Calculated properties

adsorbate-free β-Ga₂O₃(010), ligand transfer O* + BBr3 → O-BBr2* + Br*, which hands Br to a top Ga atom (originally bonded to 3 O), periodic surface cell, 1.37 nm² in area | r2SCAN+rVV10 (remark: the surface is metastable, as it has a lower form) | length of the new Br-Ga bond in the product: 2.28 Å | length of the new B-O bond in the product: 1.41 Å